anatase TiO2:Sn (6 Sn_Ti per 8 f.u.), one SQS realization, zero-stress geometry, symmetry C2/m, undistorted anatase axes a ≤ b, monodomain at 0 K with strain held fixed | r2SCAN+rVV10 with PBEsol's Born charges and ε∞ (remark: this method missed its lab check) | lowest principal static permittivity 10.6 | middle principal static permittivity 13.8 | highest principal static permittivity 15.1
Mg and Ti co-doped wurtzite AlN (4.17% and 4.17% of cation sites, respectively), zero external stress, single Al44Mg2Ti2N48 SQS cell, concerted ferroelectric switching via layered hexagonal geometry | HSE06 on r2SCAN+rVV10 geometries | calculated band gap (at the transition state) 3.1 eV
wurtzite Al0.75Sc0.25N with 16.7% Ga on the cation sublattice, (0001) film, in-plane biaxial strain +1%, a single quasi-random Al28Sc12Ga8N48 configuration, best (lowest) unconstrained path found for reversing P in 48 f.u. | DFT-r2SCAN (remark: not checked against measurements) | switching barrier 74.9 meV per formula unit
hydroxylated bixbyite In2O3(111) (3.4 bridging OH nm⁻²), reaction O-GaMe2* + H2O → O-GaMe(OH)* + CH4 (co-reactant's ligand exchange; following O-H* + GaMe3 → O-GaMe2* + CH4; the grafted Ga is bonded to one O and one OH of the surface), in-plane supercell area 1.78 nm² | transition-state theory on ωB97M-V//r2SCAN+rVV10 (remark: r2SCAN+rVV10 missed its lab check on barriers; the barrier may be largely the molecule's release from another site) | log10 of the rate of crossing the barrier in s⁻¹ (from the gas at 1 Torr, per free site, 200 °C) -1.7 | log10 of the rate of crossing the barrier in s⁻¹ (from the gas at 1 Torr, per free site, 300 °C) -1.0 | log10 of the rate of crossing the barrier in s⁻¹ (from the gas at 1 Torr, per free site, 400 °C) -0.4 | log10 of the rate constant of crossing the barrier in s⁻¹ (from the adsorbed state, 100 °C) -4.9 | log10 of the rate constant of crossing the barrier in s⁻¹ (from the adsorbed state, 200 °C) -1.0 | log10 of the rate constant of crossing the barrier in s⁻¹ (from the adsorbed state, 300 °C) 1.6
hydroxylated α-Al2O3(0001), with 15.3 bridging OH per nm², band of the Al-O stretch of OH bonded to two Al (mixed with the bend of OH bonded to two Al; motion of the slab's own bonds; 5 modes per cell) at the reacting site before the step O-H* + O-HfCl3* → (O)2HfCl2* + HCl (earlier: HfCl4 binds at O-H and loses Cl as HCl), 1.4 nm² cell | r2SCAN+rVV10 (remark: not checked against measurements; less sure, as it couples to atoms that were held) | infrared intensity (per cell, field normal to the surface) 25 km/mol
bare Au(111), ordered monolayer of the thiol C4H10S (R-SH → RS* + ½ H2, R = butyl), 5.49 molecules per nm², 2 per cell | rev-vdW-DF2 (remark: without the metal adatoms that real thiolates bind; without the herringbone reconstruction) | number of gauche bonds in the tails 0 per cell | mean number of bonds to the surface 1.5 per molecule | mean bond length from the molecule's S to the surface's Au 2.44 Å
amorphous organosilicate dielectric (SiCOH) with a CH2 bridge fraction of 0.25 (model composition Si32C16O48H32), reaction Si-C + HF → Si-F + H-C of one molecule with one Si-C bond, single site chosen for a low-energy transition state: bond length 1.86 Å, Si under attack with 2 O and 2 C neighbors, departing C with 2 H and 2 Si neighbors and angles to the bond of 105°, 106° and 126° | PBE0-D3(BJ) on r2SCAN+rVV10 geometries (remark: not checked against measurements; the glass is a bond-switching model) | energy of the molecule beside the bond before it reacts (relative to the free gas and the empty glass) -0.29 eV
cubic Mo [No. 229], ruthenium as a solute on the (110) face, (5 4 -1) vicinal slab, no reconstruction, steps ∥ [1-11], terraces 11.5 Å across, 1 Ru/8.1 Å of step, Ru-for-Mo substitution at the step edge | r2SCAN+rVV10 on rescaled PBEsol geometries | magnetic moment of Ru 0.0 μB
one Mg atom on free-standing monolayer h-BN with a single B vacancy, where it lands, in a periodic sheet of 71 atoms | r2SCAN+rVV10 | highest filled level relative to the vacuum (on the atom's side) -5.05 eV | lowest empty level relative to the vacuum (on the atom's side) -4.81 eV
hydrogenation of the surface acac ligand to Hacac* by NH3*, leaving NH2*, on Ru(0001), Hacac: acetylacetone (enol), acac: acetylacetonate | optB88-vdW//rev-vdW-DF2 (remark: not checked against measurements) | reaction energy (each species adsorbed separately) 0.43 eV
[AlCl2(OH)(H2O)3]⁰(aq), geometry: octahedral, multiplicity: 1 | B3LYP-D4/C-PCM with no outer waters | O-H bond length of the most positive H 0.972 Å | zero-point energy 239.0 kJ/mol | coordination number of Al 6
formation of [LaF(OH)(H2O)6]⁺(aq) from [LaF(H2O)8]²⁺(aq) with release of H⁺ and H2O into solution | LC-ωPBE-D3(BJ)/SMD//B3LYP-D4 with no outer waters and a literature proton hydration energy (remark: the same calculation in ωB97M-V/SMD missed its lab check; the method's mean absolute error on like measurements is 4.1 log units) | pKa at 25 °C 14.5
(11-20) slab in vacuum with 10 cation layers cleaved from bulk wurtzite ZnO (space group P6_3mc), adsorbate density 1 H2O/29 Å² on each face | r2SCAN+rVV10 (remark: the same calculation in HSE06 missed its lab check; sensitive to the arrangement of H; the k-mesh can miss a band edge) | ionisation energy (from the bulk band edge, mean of both faces) 6.34 eV
gas-phase dissociation GeH2(SMe2) → GeH(SMe2) + H | PBE0-D3(BJ)//ωB97X-D3(BJ) (remark: not checked against measurements) | bond dissociation energy at 0 K 2.85 eV
the gas-phase ion-pair formation e⁻ + ClO2 → ClO⁺ + O⁻ + e⁻ | PBE0-D3(BJ)//ωB97X-D3(BJ) (remark: not checked against measurements) | thermochemical threshold energy at 0 K 11.99 eV
O at the Rh(111)/TiN(111) coincidence interface with Ti-terminated TiN, solute coverage 1 atom per 1.00 nm², 16:13 coincidence cell, 13.9° rotation, TiN strained -0.4% and -0.4% | DFT-r2SCAN (remark: this method missed its lab check; an idealized interface, with no sites tried inside the TiN; the conductor would break within itself first) | Rice-Wang change in the work of separation per solute atom (negative if embrittling) (solute on the TiN fracture surface) -3.84 eV | change in the work of separation per area (solute on the TiN fracture surface) -0.61 J/m²